Sr2Pt3AgSi4 (P-4m2) / DFT-r2SCAN / C_abs/V of a small sphere in water (400–700 nm): 31 μm²/μm³ / C_abs/V of a small sphere in water (700–1350 nm): 5.2 μm²/μm³
Ca2Cu6P5 (I4/mmm) / DFT-r2SCAN / C_abs/V of a small sphere in water (400–700 nm): 10 μm²/μm³ / C_abs/V of a small sphere in water (700–1350 nm): 8.0 μm²/μm³
Rh4Ge3P (Pm) / DFT-r2SCAN / C_abs/V of a small sphere in water (400–700 nm): 10 μm²/μm³ / C_abs/V of a small sphere in water (700–1350 nm): 3.6 μm²/μm³
ScRu4Ga3 (Pmmm) / DFT-r2SCAN / C_abs/V of a small sphere in water (400–700 nm): 15 μm²/μm³ / C_abs/V of a small sphere in water (700–1350 nm): 7.9 μm²/μm³
CuAu4 (I4/mmm) / DFT-r2SCAN / C_abs/V of a small sphere in water (400–700 nm): 32 μm²/μm³ / C_abs/V of a small sphere in water (700–1350 nm): 0.98 μm²/μm³
palladium ditelluride (Pnma) / r²SCAN+rVV10 / C_abs/V of a small sphere in water (400–700 nm): 16 μm²/μm³ / C_abs/V of a small sphere in water (700–1350 nm): 3.6 μm²/μm³
Sr3Al2Si4 (C2/m) / DFT-r2SCAN / C_abs/V of a small sphere in water (400–700 nm): 9.0 μm²/μm³ / C_abs/V of a small sphere in water (700–1350 nm): 2.5 μm²/μm³
Ca5Ag2N2 (C2/m) / r²SCAN+rVV10 / C_abs/V of a small sphere in water (400–700 nm): 33 μm²/μm³ / C_abs/V of a small sphere in water (700–1350 nm): 9.7 μm²/μm³